DFT results

| crystal | system | theory | remark | site-to-site standard deviation of the initial-state zinc 1s core-level shift [eV] | lowest initial-state Zn 1s BE shift relative to the site average [eV] | maximum initial-state Zn 1s binding-energy shift relative to the mean over these atoms [eV] |
|---|---|---|---|---|---|---|
| amorphous InGaZnO4 of low density (5.24 g/cm³) | 24 Zn atoms, defect-free, quenched sample 1 | r2SCAN | not checked against measurements; a learned potential made the glass | 0.32 | -0.45 | 0.65 |